Simulation summary

Crystal, Case, Functional, Remark, Result
atomic H adlayer on Si-terminated C49-TiSi2(021) (a < c < b), lateral cell area: 1.36 nm², rev-vdW-DF2, not checked against measurements; the surface itself rearranges, "E_f per adsorbate at 22.1 nm⁻² (average, referenced to H2(g)) -0.10 eV; E_f per adsorbate at 23.6 nm⁻² (average, referenced to H2(g)) -0.08 eV"
F adatoms on the Si-terminated (011) surface of PtSi (axes b < a < c), lateral cell area: 1.58 nm², optB88-vdW//rev-vdW-DF2, "not checked against measurements; the surface itself rearranges; lies above a mixture of thinner and denser layers in rev-vdW-DF2; may be far too high, as forms that rebuild the surface were set aside", "E_f per adsorbate at 7.6 nm⁻² (average, referenced to F2(g)) -4.15 eV"
NH2* adlayer on Mo–Si-terminated tetragonal MoSi2(110), lateral cell area: 1.25 nm², rev-vdW-DF2, not checked against measurements; the surface itself rearranges; at best metastable in rev-vdW-DF2; lies above a mixture of thinner and denser layers in rev-vdW-DF2, "average formation energy per adsorbate at a coverage of 13.6 nm⁻², relative to gas-phase NH3 and H2 -0.13 eV"
"adsorption layer of CHC on the (210) facet of HfSi (silicon termination, cell edges b < c < a)", lateral cell area: 1.07 nm², r²SCAN+rVV10//rev-vdW-DF2, not checked against measurements, "average formation energy per adsorbate at a coverage of 0.9 nm⁻², relative to gas-phase CH4 and H2 3.16 eV; average formation energy per adsorbate at a coverage of 1.9 nm⁻², relative to gas-phase CH4 and H2 3.17 eV; average formation energy per adsorbate at a coverage of 2.8 nm⁻², relative to gas-phase CH4 and H2 3.18 eV; average formation energy per adsorbate at a coverage of 3.7 nm⁻², relative to gas-phase CH4 and H2 3.20 eV; average formation energy per adsorbate at a coverage of 4.7 nm⁻², relative to gas-phase CH4 and H2 3.34 eV; average formation energy per adsorbate at a coverage of 5.6 nm⁻², relative to gas-phase CH4 and H2 3.46 eV"
F adatom layer on NiSi(111) terminated by both Ni and Si atoms, lateral cell area: 1.16 nm², r²SCAN+rVV10//rev-vdW-DF2, "not checked against measurements; the surface itself rearranges; may be far too high, as forms that rebuild the surface were set aside", "E_f per adsorbate at 13.8 nm⁻² (average, referenced to F2(g)) -3.97 eV"
an adlayer of atomic O on Si-terminated TaSi2(10-12), 1.53 nm² cell, r²SCAN+rVV10//rev-vdW-DF2, "not checked against measurements; the surface itself rearranges; may be far too high, as forms that rebuild the surface were set aside", "E_f per adsorbate at 19.6 nm⁻² (average, referenced to O2(g)) -3.86 eV"
adsorbed layer of Si atoms on Ru(10-15), lateral cell area: 1.35 nm², r²SCAN+rVV10//rev-vdW-DF2, -, "average formation energy per adsorbate at a coverage of 14.8 nm⁻², relative to gas-phase SiH4 and H2 -1.30 eV"
"CH2CHCH2(ads) on CoSi2(110), mixed Co–Si termination", lateral cell area: 1.21 nm², optB88-vdW//rev-vdW-DF2, not checked against measurements; lies above a mixture of thinner and denser layers in rev-vdW-DF2, "average formation energy per adsorbate at a coverage of 4.1 nm⁻², relative to gas-phase CH4 and H2 2.52 eV; average formation energy per adsorbate at a coverage of 5.8 nm⁻², relative to gas-phase CH4 and H2 2.89 eV"
an adlayer of atomic Al on Mo(321), 1.11 nm² cell, rev-vdW-DF2, not checked against measurements; lies above a mixture of thinner and denser layers in rev-vdW-DF2, mean energy of formation per adsorbate from Al(s) at 3.6 per nm² -1.39 eV; mean energy of formation per adsorbate from Al(s) at 7.2 per nm² -1.28 eV; mean energy of formation per adsorbate from Al(s) at 9.0 per nm² -1.20 eV; mean energy of formation per adsorbate from Al(s) at 11.7 per nm² -1.05 eV; mean energy of formation per adsorbate from Al(s) at 12.6 per nm² -0.99 eV; mean energy of formation per adsorbate from Al(s) at 14.4 per nm² -0.88 eV
adsorbed layer of Cl atoms on Rh(111), lateral cell area: 1.01 nm², optB88-vdW//rev-vdW-DF2, -, "E_f per adsorbate at 8.9 nm⁻² (average, referenced to Cl2(g)) -1.76 eV; E_f per adsorbate at 10.9 nm⁻² (average, referenced to Cl2(g)) -1.48 eV; E_f per adsorbate at 11.9 nm⁻² (average, referenced to Cl2(g)) -1.38 eV"
overlayer of NH2 on Al-terminated RuAl(100), lateral cell area: 1.07 nm², optB88-vdW//rev-vdW-DF2, not checked against measurements, "average formation energy per adsorbate at a coverage of 0.9 nm⁻², relative to gas-phase NH3 and H2 -1.17 eV; average formation energy per adsorbate at a coverage of 3.7 nm⁻², relative to gas-phase NH3 and H2 -1.11 eV; average formation energy per adsorbate at a coverage of 5.6 nm⁻², relative to gas-phase NH3 and H2 -1.06 eV; average formation energy per adsorbate at a coverage of 7.4 nm⁻², relative to gas-phase NH3 and H2 -1.01 eV; average formation energy per adsorbate at a coverage of 12.1 nm⁻², relative to gas-phase NH3 and H2 -0.65 eV; average formation energy per adsorbate at a coverage of 14.9 nm⁻², relative to gas-phase NH3 and H2 -0.22 eV"
adsorbed layer of Si atoms on Ni(111), lateral cell area: 0.85 nm², rev-vdW-DF2, not checked against measurements; lies above a mixture of thinner and denser layers in rev-vdW-DF2, "average formation energy per adsorbate at a coverage of 4.7 nm⁻², relative to gas-phase SiH4 and H2 -0.93 eV; average formation energy per adsorbate at a coverage of 7.1 nm⁻², relative to gas-phase SiH4 and H2 -0.94 eV; average formation energy per adsorbate at a coverage of 9.4 nm⁻², relative to gas-phase SiH4 and H2 -0.96 eV"
adlayer of atomic F on Ni-terminated δ-Ni2Si(100) (axes b < a < c), lateral cell area: 1.05 nm², rev-vdW-DF2, not checked against measurements; the surface itself rearranges, "E_f per adsorbate at 5.7 nm⁻² (average, referenced to F2(g)) -3.46 eV; E_f per adsorbate at 7.6 nm⁻² (average, referenced to F2(g)) -3.44 eV; E_f per adsorbate at 9.6 nm⁻² (average, referenced to F2(g)) -3.33 eV; E_f per adsorbate at 11.5 nm⁻² (average, referenced to F2(g)) -3.28 eV"
Co(0001) slab with a CN adsorbate layer, lateral cell area: 0.85 nm², rev-vdW-DF2, not checked against measurements; the surface itself rearranges, "average formation energy ΔE_form per adsorbed species at 5.9 adsorbates/nm², with gaseous CH4, NH3 and H2 as references 2.09 eV; average formation energy ΔE_form per adsorbed species at 7.1 adsorbates/nm², with gaseous CH4, NH3 and H2 as references 2.22 eV"
Cp adsorbates on Mo3Si(110) with Si termination, lateral cell area: 2.03 nm², RPBE//rev-vdW-DF2, not checked against measurements, "average formation energy per adsorbate at a coverage of 3.9 nm⁻², relative to gas-phase CH4 and H2 7.27 eV; average formation energy per adsorbate at a coverage of 4.4 nm⁻², relative to gas-phase CH4 and H2 7.29 eV; average formation energy per adsorbate at a coverage of 4.9 nm⁻², relative to gas-phase CH4 and H2 7.57 eV; average formation energy per adsorbate at a coverage of 5.9 nm⁻², relative to gas-phase CH4 and H2 7.95 eV"
an adlayer of atomic Ir on Ir(111), 1.03 nm² cell, RPBE//rev-vdW-DF2, not checked against measurements; lies above a mixture of thinner and denser layers in rev-vdW-DF2, mean energy of formation per adsorbate from Ir(s) at 3.9 per nm² 0.99 eV; mean energy of formation per adsorbate from Ir(s) at 5.8 per nm² 0.84 eV; mean energy of formation per adsorbate from Ir(s) at 7.8 per nm² 0.61 eV; mean energy of formation per adsorbate from Ir(s) at 9.7 per nm² 0.48 eV; mean energy of formation per adsorbate from Ir(s) at 11.6 per nm² 0.31 eV; mean energy of formation per adsorbate from Ir(s) at 13.6 per nm² 0.18 eV
"(CH3)3CN(ads) layer on TaN(10-11) (ε phase, N-term.)", lateral cell area: 1.96 nm², r²SCAN+rVV10//rev-vdW-DF2, not checked against measurements, "average formation energy ΔE_form per adsorbed species at 0.5 adsorbates/nm², with gaseous CH4, NH3 and H2 as references 0.73 eV; average formation energy ΔE_form per adsorbed species at 1.0 adsorbates/nm², with gaseous CH4, NH3 and H2 as references 0.71 eV; average formation energy ΔE_form per adsorbed species at 1.5 adsorbates/nm², with gaseous CH4, NH3 and H2 as references 0.72 eV; average formation energy ΔE_form per adsorbed species at 2.0 adsorbates/nm², with gaseous CH4, NH3 and H2 as references 0.73 eV; average formation energy ΔE_form per adsorbed species at 2.6 adsorbates/nm², with gaseous CH4, NH3 and H2 as references 0.81 eV; average formation energy ΔE_form per adsorbed species at 3.1 adsorbates/nm², with gaseous CH4, NH3 and H2 as references 0.92 eV"
Cl adatoms on the Si-terminated (011) surface of IrSi (axes b < a < c), lateral cell area: 1.57 nm², RPBE//rev-vdW-DF2, "not checked against measurements; the surface itself rearranges; may be far too high, as forms that rebuild the surface were set aside", "E_f per adsorbate at 12.7 nm⁻² (average, referenced to Cl2(g)) -0.71 eV; E_f per adsorbate at 13.3 nm⁻² (average, referenced to Cl2(g)) -0.61 eV"
an adlayer of atomic Rh on Si-terminated MnP-type RhSi(011) (axes b < a < c), 1.58 nm² cell, optB88-vdW//rev-vdW-DF2, not checked against measurements; lies above a mixture of thinner and denser layers in rev-vdW-DF2, mean energy of formation per adsorbate from Rh(s) at 2.5 per nm² 0.48 eV; mean energy of formation per adsorbate from Rh(s) at 5.1 per nm² 0.45 eV
an adlayer of Al(CH3) on Al/Ni-terminated NiAl(110), 0.94 nm² cell, r²SCAN+rVV10//rev-vdW-DF2, not checked against measurements; the surface itself rearranges, "average formation energy per adsorbed species at 10.7 per square nanometre, referred to solid aluminum and the gases CH4 and H2 0.16 eV"
adsorbed layer of O atoms on Pt(111), lateral cell area: 1.29 nm², r²SCAN+rVV10//rev-vdW-DF2, -, "E_f per adsorbate at 0.8 nm⁻² (average, referenced to O2(g)) -1.51 eV; E_f per adsorbate at 2.3 nm⁻² (average, referenced to O2(g)) -1.45 eV; E_f per adsorbate at 4.7 nm⁻² (average, referenced to O2(g)) -1.32 eV; E_f per adsorbate at 7.0 nm⁻² (average, referenced to O2(g)) -1.17 eV; E_f per adsorbate at 9.3 nm⁻² (average, referenced to O2(g)) -1.00 eV; E_f per adsorbate at 14.8 nm⁻² (average, referenced to O2(g)) -0.43 eV"
an adlayer of atomic O on Al-terminated γ-TiAl(110), 1.37 nm² cell, optB88-vdW//rev-vdW-DF2, not checked against measurements, "E_f per adsorbate at 0.7 nm⁻² (average, referenced to O2(g)) -4.62 eV"
an adlayer of CH3O on Co/Si-terminated CoSi(100), 1.17 nm² cell, r²SCAN+rVV10//rev-vdW-DF2, not checked against measurements; the surface itself rearranges; lies above a mixture of thinner and denser layers in rev-vdW-DF2; the energy of spin polarization is rev-vdW-DF2's; the slab's lower magnetic state isn't used, "average formation energy ΔE_form per adsorbed species at 7.7 adsorbates/nm², with gaseous CH4, H2O and H2 as references 0.45 eV"
an adlayer of SiH on Si-terminated Mo5Si3(110), 1.01 nm² cell, RPBE//rev-vdW-DF2, not checked against measurements, "average formation energy per adsorbate at a coverage of 12.9 nm⁻², relative to gas-phase SiH4 and H2 0.19 eV"